4H-SiC (P6$_3$mc), S substitutional on C, 4H polytype, hexagonal C site, neutral charge state, defect concentration 1 × 10²⁰ cm⁻³, orientationally averaged; r²SCAN + T-matrix and Boltzmann transport (remark: this method missed its lab check); lattice contribution to the thermal conductivity at 200 K: 454 W/m-K; lattice contribution to the thermal conductivity at 400 K: 170 W/m-K; lattice contribution to the thermal conductivity at 600 K: 110 W/m-K